Formula & Symmetry & System & Theory & Remark & Result \\
\hline
ordered Ga0.5Al0.5F3 & R-3 & oxygen atom occupying a fluorine lattice site (O_F) & r²SCAN with HSE06 band edges & - & unpaired electrons (charge +1) 2; unpaired electrons (charge 0) 1; unpaired electrons (charge -1) 0.00 \\
Sm(SeO3)Cl & Pnma & nitrogen atom occupying an oxygen lattice site (N_O), on the 8d position, fractional coordinates 0.14, 0.58, 0.07 & r²SCAN with HSE06 band edges & - & unpaired electrons (charge +3) 0.00; unpaired electrons (charge +2) 1; unpaired electrons (charge +1) 0.00; unpaired electrons (charge 0) 1; unpaired electrons (charge -1) 0.00 \\
tilasite (CaMg(AsO4)F) & - & calcium vacancy defect (Vac_Ca) & r²SCAN with HSE06 band edges & - & unpaired electrons (charge -1) 1; unpaired electrons (charge -2) 0.00 \\
MgSnN2 & I-42d & magnesium vacancy defect (Vac_Mg) & r²SCAN with HSE06 band edges & - & unpaired electrons (charge +3) 1; unpaired electrons (charge +2) 0.00; unpaired electrons (charge 0) 0.00; unpaired electrons (charge -1) 1; unpaired electrons (charge -2) 0.00 \\
Cu3Ga3Te4Se2 & C2 & gallium vacancy defect (Vac_Ga), 4c lattice site at (0.21, 0.99, 0.47) in reduced coordinates & r²SCAN+rVV10 with HSE06 band edges & further charges may be stable & unpaired electrons (charge -2) 1; unpaired electrons (charge -3) 0.00 \\
4H-SiC & - & cobalt atom occupying a carbon lattice site (Co_C), position 2a, x/a = 0, y/b = 0, z/c = 0.19 & r²SCAN with HSE06 band edges & - & unpaired electrons (charge +2) 1; unpaired electrons (charge +1) 0.00; unpaired electrons (charge 0) 1; unpaired electrons (charge -1) 0.00 \\
AgC6F5 & Cmcm & fluorine vacancy defect (Vac_F), Wyckoff site 8g, x = 0.24, y = 0.16, z = 0.25 & r²SCAN+rVV10 with HSE06 band edges & further charges may be stable & unpaired electrons (charge +1) 0.00; unpaired electrons (charge 0) 1; unpaired electrons (charge -1) 0.00 \\
witherite (BaCO3) & - & chlorine atom occupying an oxygen lattice site (Cl_O), 4c lattice site at (0.09, 0.25, 0.6) in reduced coordinates & r²SCAN with HSE06 band edges & - & unpaired electrons (charge +1) 0.00; unpaired electrons (charge 0) 1; unpaired electrons (charge -1) 0.00 \\
Ba2YAlSe5 & P-1 & selenium vacancy defect (Vac_Se), atomic position 2i: 0.01, 0.76, 0.51 & r²SCAN+rVV10 with HSE06 band edges & further charges may be stable & unpaired electrons (charge +2) 0.00; unpaired electrons (charge +1) 1; unpaired electrons (charge 0) 0.00 \\
Li8Ta2O9 & P-1 & oxygen vacancy defect (Vac_O), atomic position 2i: 0.42, 0.36, 0.06 & r²SCAN with HSE06 band edges & - & unpaired electrons (charge +2) 0.00; unpaired electrons (charge +1) 1; unpaired electrons (charge 0) 0.00; unpaired electrons (charge -1) 1 \\
CsErCdTe3 & Cmcm & cadmium-on-cesium antisite (Cd_Cs) & r²SCAN+rVV10 with HSE06 band edges & - & unpaired electrons (charge +1) 0.00; unpaired electrons (charge 0) 1; unpaired electrons (charge -1) 0.00 \\
Ga2GeTe & I-42d & gallium vacancy defect (Vac_Ga) & r²SCAN+rVV10 with HSE06 band edges & further charges may be stable & unpaired electrons (charge +1) 0.00; unpaired electrons (charge -1) 0.00; unpaired electrons (charge -2) 1; unpaired electrons (charge -3) 0.00 \\
Zr3SiO8 & I-42m & nickel atom occupying a zirconium lattice site (Ni_Zr), Wyckoff 4d, x = 0, y = 0.5, z = 0.25 & r²SCAN with HSE06 band edges & - & unpaired electrons (charge +2) 2; unpaired electrons (charge +1) 1; unpaired electrons (charge 0) 0.00; unpaired electrons (charge -1) 3; unpaired electrons (charge -2) 2; unpaired electrons (charge -3) 1 \\
Na2LuMoO4(PO4) & Ibca & magnesium atom occupying a lutetium lattice site (Mg_Lu) & r²SCAN with HSE06 band edges & further charges may be stable & unpaired electrons (charge 0) 1; unpaired electrons (charge -1) 0.00 \\
MgBe2S3 & Cc & native beryllium interstitial (Be_i) & r²SCAN with HSE06 band edges & - & unpaired electrons (charge +2) 0.00; unpaired electrons (charge +1) 1; unpaired electrons (charge 0) 0.00; unpaired electrons (charge -1) 1; unpaired electrons (charge -2) 0.00 \\
ordered CuBSe0.5S1.5 & C2 & boron vacancy defect (Vac_B) & r²SCAN with HSE06 band edges & - & unpaired electrons (charge +1) 0.00; unpaired electrons (charge 0) 1; unpaired electrons (charge -1) 0.00; unpaired electrons (charge -2) 1; unpaired electrons (charge -3) 0.00 \\